Ca4Au4Si3Ge (space group R3)
functional: HSE
mean atomic volume: 22.9 Å³/atom

Fe$_2$Pt$_3$Ni$_7$ (space group C2/m, #12)
functional: r²SCAN
mean atomic volume: 12.1 Å³/atom

NbTa2W5 (space group Pm)
functional: r²SCAN
formation energy: -0.07 eV atom⁻¹

Y$_2$MnS$_4$ (space group Cmc2$_1$, #36), spin-paired calculation
functional: TM
N(E) within ~0.4 eV of E$_F$: 0.636 states/eV per atom

HfSn2 (space group P6422)
functional: vdW-DF2
remark: doubtful: it includes the strain energy of another functional's geometry
formation energy: 0.16 eV atom⁻¹

CaTeF$_6$ (space group C2/m, #12)
functional: r²SCAN
median optical transition energy: 9.337 eV

Pb$_3$ZnSSe$_3$ (space group Amm2, #38), P = 1 GPa
functional: GW (G0W0@HSE06)
theoretical electronic band gap: 0.90 eV

stannite Cu$_2$HgGeS$_4$ (space group I$\bar{4}$2m, #121), (110)-plane biaxial strain: -2%
functional: HISS
theoretical lowest direct band-gap energy E$_{dir}$: 1.615 eV
experimental value: unstrained Cu2HgGeS4 (high-temperature orthorhombic, Pmn21): band gap = 1.6 eV

UPt$_4$Au (space group F$\bar{4}$3m, #216)
functional: PET-OMat-S (machine-learned potential)
mean atomic volume: 17.8 Å³/atom

B6As5Sb (space group Pm)
functional: GFN1-xTB (tight binding)
mean atomic volume: 13.6 Å³/atom

Mg$_4$Pb$_3$S$_6$Se (space group R3m, #160)
functional: LDA
theoretical lowest direct band-gap energy E$_{dir}$: 1.083 eV

MnP-type WP (space group Pnma), +5.4% shear strain between [001] and [100]
functional: PET-OMat-S (machine-learned potential)
strain energy: 19.50 meV/atom
τ$_{shear}$: 7.822 GPa